Computed values

formula  symmetry  functional  magnetic moment [μB/atom]
Li3Ti4SbO12  #146  r²SCAN  0.00